Computed values

Formula; System; Method; Remark; Apparent activation energy relative to the gas-phase reactant [eV]
the reaction NH3* → NH2* + H* on Ir(111) precovered with 2.9 PF3 per nm²; 1.03 nm² cell; RPBE//rev-vdW-DF2; any barrier to entering the layer is left out; 0.69
CH3CH2OH* → CH3CH2O* + H* on Ru(0001) with 0.6 p-cymene molecules per nm² preadsorbed; 1.59 nm² cell, cymene: p-cymene; r²SCAN+rVV10//rev-vdW-DF2; "the same calculation in rev-vdW-DF2 missed its lab check on clean surfaces' barriers; any barrier to entering the layer is left out"; -0.36
the reaction MoOCl4* → MoCl4* + O* on Mo(321) precovered with 10.8 NH per nm²; 1.11 nm² cell; r²SCAN+rVV10//rev-vdW-DF2; "the same calculation in rev-vdW-DF2 missed its lab check on clean surfaces' barriers; the layer rearranges into a higher form than its reference, and a lower one may exist; only an estimate, as no saddle converged"; -3.95